First-principles data

## α-cristobalite SiO2(101) with 4.9 single silanols per nm², etch step (*O)SiF2(CH3) + HF(g) + NH3(g) → *OH + NH3(g) + SiF3(CH3)(g) (HF breaking the last Si-O back bond, with NH3 as the proton's relay), 1.63 nm² cell
HSE06-D3(BJ)//r²SCAN+rVV10 results
remark: r2SCAN+rVV10 missed its lab check on barriers; a barrierless path may exist; a higher saddle may lie on the way; a proton is already shared or passed in the adsorbed state; the saddle covers only a later part of the step
activation barrier relative to the adsorbed reactants: 0.82 eV
maximum energy increase from any state to any later state along the reaction path, counting desorption: 1.80 eV